Calculated properties

Ba2CaLaSb2 (P-4m2) by r2SCAN meta-GGA → lowest zone-centre optic mode frequency (negative when imaginary) -44.02 1/cm
NiAu4 (I4/m) by EAM (force field) → average volume per atom 15.9 Å^3/atom
CuSn (P6/mmm) by MACE-MPA-0 (machine-learned potential) (remark: without LO-TO splitting) → highest optical phonon frequency at Γ 188 1/cm
W2IrRu (Cmmm) by BLYP → density of states within about 0.2 eV of the Fermi energy 0.824 states/eV per atom, avg. Fermi velocity v_F 5.290 10⁵ m/s
GeSi7 (Cm), -0.8% biaxial strain in the (001) plane by r2SCAN meta-GGA → E_strained − E_unstrained 1.645 meV/atom, mean in-plane stress σ_∥ (positive = tensile) -1.627 GPa
trigonal silver fulminate (AgNCO) (R-3), at 8 GPa by r2SCAN meta-GGA → calculated min. direct gap 3.290 eV
W2Mo2S7Se (P3m1), +0.75% biaxial strain in the (0001) plane by GFN1-xTB (tight binding) (remark: doubtful: it relaxed to a cell whose proportions differ from the given one's by over 8%) → E_strained − E_unstrained 1.282 meV/atom, mean in-plane stress σ_∥ (positive = tensile) 1.536 GPa
Ca2CuZn3 (R-3m) by r2SCAN meta-GGA → density of states within about 0.2 eV of the Fermi energy 0.502 states/eV per atom, Drude ħω_p (rms average over x, y and z) 5.834 eV, bare in-plane plasma frequency ω_p,ab 6.105 eV, ħω_p,c 5.249 eV, (ρλ)_avg over directions 11.35 10⁻¹⁶ Ω m², in-plane ρ_0 × λ (⊥ c) 10.25 10⁻¹⁶ Ω m²